We ran HSE on Fr2LiGdBr6 (Fm-3m) and found that its computed smallest direct gap is 5.11 eV and its computed fundamental gap including spin–orbit effects is 4.87 eV. When LaRh2Al3 (P6/mmm) is calculated with r²SCAN, the EFG Vzz (Al) is -2.95 ×10²¹ V/m², the EFG asymmetry parameter η at the Al site is 0.87, the size of the Al NMR quadrupolar coupling CQ is 10.5 MHz and the highest Al NQR frequency is 2.83 MHz. We ran r2SCAN+U on CaNiP4O12 (C2/c) and found that its B/G is 1.69, its longitudinal wave velocity is 5.77 km s⁻¹, its transverse sound velocity is 3.32 km s⁻¹, its mean acoustic wave velocity is 3.69 km s⁻¹, its Debye temperature (ΘD) is 471 K and its minimum lattice thermal conductivity is 1.3 W/mK. We ran r²SCAN on CaAuZnSi2 (I-4m2) and found that its V/N is 18.2 A^3/atom. When CaAlSn2 (I4/mmm) is calculated with r²SCAN, the bare Drude plasma energy is 4.77 eV, the lowest of the three principal unscreened plasma energies is 1.67 eV, the lowest plasmon energy ħω_pl is 13.04 eV, the solar absorptance at zero transmittance is 42 %, the fraction of daylight transmitted by a 10-nm-thick film is 20 % and the width of the hyperbolic region is 0.41 eV. We ran r²SCAN on NbPd4In (C2/m) and found that its ⟨q_Bader⟩(Nb) is 1.29 e, its ⟨q_Bader⟩(Pd) is -0.50 e and its ⟨q_Bader⟩(In) is 0.69 e. We ran r2SCAN+U+rVV10 on NiO2 (P63/mmc) and found that its average QTAIM atomic volume of Ni is 6.7 Å^3 and its average QTAIM atomic volume of O is 12.6 Å^3. When Ca(BF4)3 (P63/m) is calculated with HSE, the computed Eg (one spin channel) is 11.33 eV. We ran r²SCAN on YNiGa2Al4 (P4/mmm) and found that its V/N is 17.2 A^3/atom. When MoP5O15 (P2_1/m) is calculated with r2SCAN+U+rVV10, the volume magnetization μ0M is 0.039 T. When ZrMnGe (Pnma) is calculated with r²SCAN, the resistivity × MFP, worst axis is 90.3 ×10⁻¹⁶ Ω m². When NbSe2 (P63mc) is calculated with r2SCAN+rVV10, the magnetization M is 0.29 Bohr magnetons per atom.